Computed values

one N atom replacing one O atom in amorphous In-Ga-Zn oxide (In:Ga:Zn atomic ratio 3:1:1), oxygen position formerly bound to one gallium (1.87 Å) and three indium atoms (2.18, 2.25, 2.30 Å) / r²SCAN (remark: a learned potential made the glass; not checked against measurements, and a related check on crystals missed; a single hole may be bound too weakly; one site in one model) / effective correlation energy U: 0.25 eV
interstitial C near the SiO<sub>2</sub>/4H-SiC interfaces on both polar faces, 4.2 Å into the 4H-SiC from interface 1, the Si face, (0001), of 4H-SiC against SiO<sub>2</sub>, bonded to 1 C + 2 Si at charge +2, bonded to 1 C + 3 Si at charge -2 / TASK (remark: one site in one model; a lower state of another sort isn't counted; the same calculation in HSE06 missed its lab check) / U_eff (q = +1): 0.78 eV
O vacancy near the Al<sub>2</sub>O<sub>3</sub>/4H-SiC(0001) interface, Al<sub>2</sub>O<sub>3</sub>/4H-SiC interface #2 (C-face, (000-1)), 5.3 Å on the amorphous Al<sub>2</sub>O<sub>3</sub> side, bonded to 3 Al / r²SCAN (remark: one site in one model; not converged with the cell's size; a lower structure may be missing; the same calculation in HSE06 missed its lab check) / U_eff (q = +1): -0.77 eV
interstitial O in a non-crystalline In-Ga-Zn mixed oxide (In:Ga:Zn = 2:3:1 by moles of metal), peroxo species when q = 0, r(O–In) = 2.11, 2.17 Å and, for the partner atom, r(O′–In) = 2.12, 2.12 Å / HSE06 (remark: a learned potential made the glass; not checked against measurements, and a related check on crystals missed; a single hole may be bound too weakly; one site in one model; a lower form of another sort isn't counted) / effective correlation energy U: -0.64 eV
N on O's site in amorphous In-Zn oxide (In:Zn = 1:2), at an O site originally bonded to Zn at 2.02 Å, Zn at 2.04 Å, In at 2.09 Å, In at 2.16 Å / DD-PBE0 (remark: a learned potential made the glass; not checked against measurements, and a related check on crystals missed; a single hole may be bound too weakly; one site in one model) / effective correlation energy U: -0.15 eV
self-trapped holes (peroxide, charge state +2) in amorphous In-Zn-O (In:Zn = 1:3), on atoms within a few Å of an O site at the top of the valence band, originally bonded to Zn at 1.98 Å, Zn at 1.98 Å, In at 2.07 Å, Zn at 2.14 Å / r²SCAN (remark: a learned potential made the glass; not checked against measurements, and a related check on crystals missed; a single hole may be bound too weakly; one site in one model; the holes would rather be in the valence band) / effective correlation energy U: -0.01 eV
self-trapped holes (a peroxide at charge +2) in amorphous In-Ga-Zn oxide (In:Ga:Zn = 2:1:3), on atoms within a few Å of an O site at the top of the valence band, originally bonded to Zn at 1.93 Å, In at 2.04 Å, In at 2.07 Å / r²SCAN (remark: a learned potential made the glass; not checked against measurements, and a related check on crystals missed; a single hole may be bound too weakly; one site in one model; the holes would rather be in the valence band) / effective correlation energy U: 0.21 eV
N on O's site in amorphous In-Ga-Zn oxide (In:Ga:Zn = 4:2:3), at an O site originally bonded to Ga at 1.82 Å, Zn at 1.97 Å, Zn at 2.02 Å, In at 2.26 Å / HSE06 (relaxed in HSE06) (remark: a learned potential made the glass; not checked against measurements, and a related check on crystals missed; one site in one model) / effective correlation energy U: -0.20 eV
N on O's site in amorphous In-Ga-Zn oxide (In:Ga:Zn = 2:1:2), at an O site originally bonded to Ga at 1.90 Å, Zn at 2.05 Å, Zn at 2.05 Å, Zn at 2.05 Å / DD-PBE0 (remark: a learned potential made the glass; not checked against measurements, and a related check on crystals missed; a single hole may be bound too weakly; one site in one model) / effective correlation energy U: -1.06 eV
V_O near an interface of HfO<sub>2</sub>/SiO<sub>2</sub>/Si(001), within the amorphous HfO<sub>2</sub> layer, at a distance of 4.5 Å from its first boundary with SiO<sub>2</sub> (interface 2), site with 3 nearest-neighbor Hf / r²SCAN (remark: one site in one model; a nearby site is lower; a lower state of another sort isn't counted; not converged with the cell's size; a lower structure may be missing; the same calculation in HSE06 missed its lab check) / U_eff (q = +1): -0.86 eV
self-trapped holes (peroxide, charge state +2) in amorphous In-Ga-O (In:Ga = 1:1), on atoms within a few Å of an O site at the top of the valence band, originally bonded to In at 2.00 Å, In at 2.04 Å / r²SCAN (remark: a learned potential made the glass; not checked against measurements, and a related check on crystals missed; a single hole may be bound too weakly; one site in one model; includes a lasting rearrangement of the glass; the holes would rather be in the valence band) / effective correlation energy U: -0.37 eV
peroxide-type STH defect (q = +2) in a-InGaZnO<sub>4</sub> (low density, 4.75 g cm⁻³), on atoms at most a few Å from an O site at the VB maximum, starting bond distances to Zn/Zn/In = 1.91/1.98/2.06 Å / HISS (remark: a learned potential made the glass; not checked against measurements, and a related check on crystals missed; a single hole may be bound too weakly; one site in one model) / effective correlation energy U: 0.28 eV